DFT results

- a-InGaZnO4 at a low density of 5.24 g/cm³, O atom (of those within 4 Å) whose 1s level changes most at interstitial H (charge -1): HSE06 ΔSCF on r2SCAN geometries (remark: not checked against measurements; a learned potential made the glass; without the cell's charged background, about 0.2 eV higher per unit of positive charge; some sites aren't minima in HSE06; some sites include a lasting rearrangement of the glass; most sites probably have a lower form) average O 1s binding energy shift of the 4 O atoms coordinated by 1 In, 1 Ga and 1 Zn, with respect to the O average in the defect-free film -0.45 eV, average O 1s binding energy shift of the 3 O atoms coordinated by 1 In, 1 Ga and 2 Zn, with respect to the O average in the defect-free film -0.31 eV